First-principles data

Q: What does DFT (r2SCAN) give for Fe15GaGe4 [P4/mmm, No. 123]?
A: The shear modulus G is 71 GPa and the Young's modulus of elasticity is 188 GPa.

Q: What does DFT (r2SCAN) give for CaSb4Te7 [P-3m1, No. 164]?
A: The shear modulus G is 15 GPa and the Young's modulus of elasticity is 37 GPa.

Q: What does DFT (r2SCAN) give for lithium strontium orthosilicate [P3121, No. 152]?
A: The shear modulus G is 62 GPa and the Young's modulus of elasticity is 152 GPa.

Task: estimate the DFT (r2SCAN) result for Co2TaAl [Fm-3m, No. 225].
Answer: shear modulus G 121 GPa and Young's modulus of elasticity 305 GPa